Simulation summary

Within DFT (r2SCAN), a (001)-oriented intermetallic V₁₁Mo surface (Immm) (19.0-Å-thick slab) is found to have an avg. NN distance rNN of 2.532 Å, an extent of the slab's atomic coordinates along the surface normal of 16.91 Å and a min. internuclear distance of 2.467 Å.
A (100) slab of Ca₂Pb (dicalcium plumbide) (Pnma) (18.4-Å-thick slab) was studied in DFT (PBEsol), where its avg. NN distance rNN equals 3.199 Å, its extent of the slab's atomic coordinates along the surface normal equals 17.83 Å and its min. internuclear distance equals 3.102 Å.
The (10-11) surface of Li6UO6 (R-3m) (5.2 Å film) was studied in hybrid DFT (HSE06), where its avg. NN distance rNN equals 1.912 Å, its extent of the slab's atomic coordinates along the surface normal equals 3.398 Å and its min. internuclear distance equals 1.884 Å.
Within hybrid DFT (HSE06), the (100) surface of Cd2HgS2Te (I-4m2) (10.8 Å film) is found to have an avg. NN distance rNN of 2.565 Å, an extent of the slab's atomic coordinates along the surface normal of 9.462 Å and a min. internuclear distance of 2.478 Å.